First-principles data

monoclinic La5Si2O12 (C2/m) by r2SCAN → ρ_calc 5.742 g cm⁻³, average nearest-neighbor distance ⟨d_NN⟩ 2.080 angstrom, lattice parameter a 12.64 angstrom, lattice constant b 5.809 angstrom, c 7.773 angstrom, β (conventional cell) 107.2 °
trigonal Al2Ta3ZrC2 (P3m1) by PET-OMAD-S (machine-learned potential) → VRH shear modulus G 110.4 GPa, E_Hill 270.9 GPa, elastic stiffness coefficient c11 294.4 GPa, elastic stiffness coefficient c12 84.25 GPa, elastic stiffness coefficient c13 107.6 GPa, elastic stiffness coefficient c33 300.1 GPa
trigonal Zn2HgCd3Te6 (P3m1) by CAM-B3LYP → mean atomic volume 33.3 Å³/atom
rhombohedral NiIrLa2 (R3m) by vdW-DF2 → mean atomic volume 30.1 Å³/atom
monoclinic SnMgF6 (C2/m) by SevenNet-0 (machine-learned potential) → enthalpy of formation -2.87 eV per atom
tetragonal Ga2Zn2Y (I4/mmm), at 4.5 GPa by HSE06 → lowest zone-centre optic mode frequency (negative when imaginary) 92.76 cm^-1
SrSnN2 (I-42d) by GLLB-SC → electron band mass 0.30 mₑ
trigonal Sc5YN6 (P-3m1) by PBEsol → mean atomic volume 11.7 Å³/atom
trigonal Pt2ZrLaGe2 (P-3m1) by r2SCAN → D(E) averaged from about 0.2 eV below to about 0.2 eV above E_F 0.437 states/eV per atom, free-carrier plasma energy averaged over all directions 3.655 eV, unscreened plasma energy in the basal plane 3.460 eV, bare c-axis plasma frequency ω_p,c 4.017 eV, directionally averaged resistivity–mean free path product 20.41 10⁻¹⁶ Ω m², ρ_0λ within the basal plane 22.77 10⁻¹⁶ Ω m²
tetragonal GaNi2Pt (I-4m2) by r2SCAN → net spin moment 0.25 Bohr magnetons per atom
MgHgZnTe3 (Imm2) by HSE06 → calculated bandgap 1.50 eV
trigonal GaGeO3 (P-31m) by HSE06+BSE → n_BSE(589 nm) 1.971